dissociation of adsorbed CH$_{3}$C(CH)N into adsorbed CH$_{2}$C(CH)N and H on the Co/Si-terminated CoSi$_{2}$(110) surface
functional: harmonic transition-state theory on rev-vdW-DF2
remark: this method missed its lab check on barriers
log10 of the forward rate constant in s⁻¹ (200 °C): 3.6
log10 of the forward rate constant in s⁻¹ (300 °C): 5.2
log10 of the forward rate constant in s⁻¹ (400 °C): 6.3
log10 of the backward rate constant in s⁻¹ (300 °C, per site at unit coverages): 5.2

the reaction Rh(C2H4)2(Cp)* → Rh(cyclo[CCHCHCHCH])(C2H4)2* + H* on Rh(211) precovered with 11.2 H per nm², 1.78 nm² cell
functional: harmonic transition-state theory on optB88-vdW//rev-vdW-DF2
remark: the same calculation in rev-vdW-DF2 missed its lab check on clean surfaces' barriers; an adsorbate's ring lies on the surface, and has nearly left its metal; an adsorbed state may be short-lived; may be too fast, as any rise to the separated fragments isn't counted
log10 of the forward rate constant in s⁻¹ (200 °C): 5.9
log10 of the forward rate constant in s⁻¹ (300 °C): 7.1
log10 of the forward rate constant in s⁻¹ (400 °C): 8.0

reaction Ru(C2H5)Cp(CO)2* → Ru(C2H5)(CO)2* + (Cp)* on Ru(0001) precovered with 3.8 NH per nm², cell cross-section 1.59 nm^2
functional: harmonic transition-state theory on r²SCAN+rVV10//rev-vdW-DF2
remark: the same calculation in rev-vdW-DF2 missed its lab check on clean surfaces' barriers; DFT didn't follow the whole path; may be too fast, as any rise to the separated fragments isn't counted
log10 of the forward rate constant in s⁻¹ (200 °C): 7.0
log10 of the forward rate constant in s⁻¹ (300 °C): 8.0
log10 of the forward rate constant in s⁻¹ (400 °C): 8.8
log10 of the reaction probability per collision from the gas (300 °C, if the layer doesn't block it): 0.0

the reaction Ir(MeCp)(chd)* → Ir(cyclo[CH2CHCHCHCHCH])(MeCp)* + H* on Ir(211) precovered with 7.7 CO per nm², 1.82 nm² cell, chd: 1,3-cyclohexadiene
functional: harmonic transition-state theory on optB88-vdW//rev-vdW-DF2
remark: the same calculation in rev-vdW-DF2 missed its lab check on clean surfaces' barriers; an adsorbate's ring lies on the surface, and has nearly left its metal; may be too fast, as any rise to the separated fragments isn't counted
log10 of the forward rate constant in s⁻¹ (200 °C): 13.0
log10 of the forward rate constant in s⁻¹ (300 °C): 13.0
log10 of the forward rate constant in s⁻¹ (400 °C): 13.0

MoF$_{6}$* + H* → MoF$_{5}$* + HF* on Mo/Si-terminated tetragonal MoSi$_{2}$(110)
functional: harmonic transition-state theory on optB88-vdW//rev-vdW-DF2
remark: the same calculation in rev-vdW-DF2 missed its lab check on barriers; the saddle is only one stage's, and another may be higher; a lower path, on which other bonds change too, may exist; DFT didn't follow the whole path; the saddle is mainly another motion than the bond's breaking
log10 of the forward rate constant in s⁻¹ (200 °C, per site at unit coverages): -2.4
log10 of the forward rate constant in s⁻¹ (300 °C, per site at unit coverages): 0.5
log10 of the forward rate constant in s⁻¹ (400 °C, per site at unit coverages): 2.5
log10 of the backward rate constant in s⁻¹ (300 °C, per site at unit coverages): -4.1

CH$_{3}$OH(a) → CH$_{3}$O(a) + H(a) on the Mo(110) surface with a preadsorbed chlorine density of 8.9 atoms/nm², cell cross-section 1.12 nm^2
functional: harmonic transition-state theory on r²SCAN+rVV10//rev-vdW-DF2
remark: the same calculation in rev-vdW-DF2 missed its lab check on clean surfaces' barriers
log10 of the forward rate constant in s⁻¹ (200 °C): 4.6
log10 of the forward rate constant in s⁻¹ (300 °C): 5.5
log10 of the forward rate constant in s⁻¹ (400 °C): 6.2
log10 of the reaction probability per collision from the gas (300 °C, if the layer doesn't block it): -7.1

HCl* to Cl* + H* step over Al-terminated D023 ZrAl$_{3}$(110)
functional: harmonic transition-state theory on rev-vdW-DF2
remark: this method missed its lab check on barriers
log10 of the forward rate constant in s⁻¹ (200 °C): 11.8
log10 of the forward rate constant in s⁻¹ (300 °C): 11.7
log10 of the forward rate constant in s⁻¹ (400 °C): 11.7
log10 of the backward rate constant in s⁻¹ (300 °C, per site at unit coverages): -2.9
log10 of the reaction probability per collision from the gas (300 °C): -0.2